At the r2SCAN level, a NaSbO₃(210) slab (Fd3̄m) (remark: may be polar) shows a surface energy σ of 1.43 J m-2. At the r2SCAN+U level, Bi₂Mn₃O₉ (I23) shows a largest local moment of 2.61 μB, a μ0M of 0.61 T and an energy advantage of parallel spin alignment over the best alternative arrangement of 10 meV per magnetic atom. According to AMSET (on r2SCAN's bands), stannite Cu₂MgSnS₄ (light: sun, lifetime: 1, gap: HSE06, bands: semilocal) has a μn in the cell of 516.9 cm²/Vs and a hole mobility in the cell of 41.5 cm²/Vs. According to r2SCAN, GdScO₃ (Pnma) has a total magnetic moment per atom of 0.00 μB/atom. According to r2SCAN, ScAl₃B₄O₁₂ (C2) has a B0 of 239 GPa. At the r2SCAN level, Fe₂Pd₃Si (P4/mmm) shows a crystallographic density Dx of 9.22 g/cc, an E_compound − E_competing phases of 238 meV/atom, an E_coh per atom of 4.55 eV per atom and a density of states at the Fermi level of 0.63 per eV per atom. According to r2SCAN, Pt2TiGe (Imm2) (no spin) has a volume of 16.9 Å^3/atom. At the r2SCAN level, a CaAl₂O₄-II(101̄) slab (remark: perhaps lowered by a distortion) shows a surface energy σ of 1.31 J m-2. According to r2SCAN+rVV10, Pt₂SnVSe₆ (P1) has a total magnetic moment per atom of 0.00 μB/atom. According to r2SCAN+rVV10, B12Se6S12 (R-3) has a total magnetic moment per atom of 0.00 μB/atom. At the r2SCAN level, La₃Ru₇ (Pnma) shows a formation energy from the elements of -0.07 eV per atom. According to r2SCAN, Ti₂MoFe₆ (P3̄m1) has a crystallographic density Dx of 7.55 g/cc, an E_compound − E_competing phases of 109 meV/atom, an E_coh per atom of 4.81 eV per atom and a density of states at the Fermi level of 0.54 per eV per atom.